Calculated properties

crystal; space group; case; method; remark; result
Ge1 O6 Si2; No. 21; (010)-plane biaxial strain: -0.8%; PET-OMAD-S (machine-learned potential); -; "elastic strain energy 1.074 meV atom⁻¹; avg. in-plane stress (+ = tension) -1.426 GPa"
Ge7 Si3; No. 160; under biaxial strain of +3% in the (0001) plane, other dimensions fixed; DFT (PBEsol); doubtful; elastic strain energy 21.62 meV atom⁻¹
fluorite-type CoSi2; No. 225; (001)-plane biaxial strain: -1%; GFN1-xTB (tight binding); -; "elastic strain energy 1.390 meV atom⁻¹; avg. in-plane stress (+ = tension) -1.597 GPa"
Cd2STe; P3m1; -1% uniaxial strain along [11-20]; PBE+D3; -; "elastic strain energy 0.315 meV atom⁻¹; uniaxial stress (+ tensile, − compressive) -0.354 GPa"
orthorhombic SnSe; No. 62; (100)-plane biaxial strain: -1.2%; rev-vdW-DF2; -; "elastic strain energy 2.235 meV atom⁻¹; avg. in-plane stress (+ = tension) -1.090 GPa"
Re1 S2 Ta1 Te2; No. 44; under biaxial strain of +3% in the (010) plane, other dimensions fixed; SevenNet-0 (machine-learned potential); doubtful: it relaxed to a cell whose proportions differ from the given one's by over 8%; "elastic strain energy 11.15 meV atom⁻¹; avg. in-plane stress (+ = tension) 2.326 GPa"
Cd1 S1; No. 186; +0.75% strain applied along the [0001] axis; MACE-MPA-0 (machine-learned potential); -; "elastic strain energy 0.293 meV atom⁻¹; uniaxial stress (+ tensile, − compressive) 0.478 GPa"
Co3 Rh3 Ti2; No. 115; (001)-plane biaxial strain: +1.5%; CHGNet 0.3.0 (machine-learned potential); -; "elastic strain energy 1.674 meV atom⁻¹; avg. in-plane stress (+ = tension) 1.392 GPa"
Ge1 S1 Se3 Sn1; No. 156; (0001)-plane biaxial strain: -2.4%; PET-OMat-S+D3(BJ) (machine-learned potential); -; "elastic strain energy 11.53 meV atom⁻¹; avg. in-plane stress (+ = tension) -3.301 GPa"
Cd3 Hg2 Te7 Zn2; No. 160; (0001)-plane biaxial strain: +1.5%; PW91; -; "elastic strain energy 3.333 meV atom⁻¹; avg. in-plane stress (+ = tension) 1.091 GPa"
In1 Te1; No. 194; +1.5% uniaxial deformation along [11-20], cell otherwise fixed; r²SCAN+rVV10; -; "elastic strain energy 1.378 meV atom⁻¹; uniaxial stress (+ tensile, − compressive) 0.807 GPa"
F3 La1; No. 62; -0.5% strain applied along the [100] axis; DFT (PBE); -; "elastic strain energy 0.093 meV atom⁻¹; uniaxial stress (+ tensile, − compressive) -0.460 GPa"
Co1 Pt2 Rh1; No. 12; -2% strain applied along the [001] axis; SevenNet-l3i5 (machine-learned potential); -; "elastic strain energy 3.501 meV atom⁻¹; uniaxial stress (+ tensile, − compressive) -3.799 GPa"
ScGaO3; C2/m; +1.2% biaxial strain in the (010) plane; DFT (PBE); -; "elastic strain energy 2.758 meV atom⁻¹; avg. in-plane stress (+ = tension) 3.275 GPa"
Cd1 Hg2 Te3; No. 5; -1.5% strain applied along the [100] axis; DFT (LDA); doubtful: it relaxed to a cell whose proportions differ from the given one's by over 8%; "elastic strain energy 0.894 meV atom⁻¹; uniaxial stress (+ tensile, − compressive) -0.653 GPa"
Al2 In1 N5 Sc2; No. 166; +2% strain applied along the [0001] axis; DFT (PBE); -; "elastic strain energy 5.475 meV atom⁻¹; uniaxial stress (+ tensile, − compressive) 8.206 GPa"
Mo1 Se1 Te1; No. 187; (0001)-plane biaxial strain: -1%; DFT (LDA); -; "elastic strain energy 3.035 meV atom⁻¹; avg. in-plane stress (+ = tension) -2.110 GPa"
O2 Ti1; No. 152; under biaxial strain of +3.6% in the (0001) plane, other dimensions fixed; MACE-MPA-0 (machine-learned potential); -; "elastic strain energy 13.24 meV atom⁻¹; avg. in-plane stress (+ = tension) 3.378 GPa"
Al1 N2 Y1; No. 156; (0001)-plane biaxial strain: -1.6%; PET-OMAD-S (machine-learned potential); -; "elastic strain energy 4.302 meV atom⁻¹; avg. in-plane stress (+ = tension) -3.208 GPa"
Hf2 Si4 Ti1 Zr1; No. 6; (001)-plane biaxial strain: +4.5%; PET-MAD-S 1.6 (machine-learned potential); -; "elastic strain energy 49.55 meV atom⁻¹; avg. in-plane stress (+ = tension) 10.08 GPa"
C2 N3 V2 W3; No. 6; (001)-plane biaxial strain: -1.5%; CHGNet 0.3.0 (machine-learned potential); -; "elastic strain energy 4.966 meV atom⁻¹; avg. in-plane stress (+ = tension) -5.367 GPa"
B4 Co2 Fe1 Ni1; No. 6; (010)-plane biaxial strain: +1%; PET-OMat-S (machine-learned potential); -; "elastic strain energy 1.470 meV atom⁻¹; avg. in-plane stress (+ = tension) 3.124 GPa"
Ba2 O9 Pb1 Sn3; No. 123; +1% strain applied along the [100] axis; DFT (PBE); -; "elastic strain energy 0.833 meV atom⁻¹; uniaxial stress (+ tensile, − compressive) 2.017 GPa"
Cd1 Te4 Zn3; No. 38; +0.8% strain applied along the [001] axis; AM05; -; "elastic strain energy 0.228 meV atom⁻¹; uniaxial stress (+ tensile, − compressive) 0.311 GPa"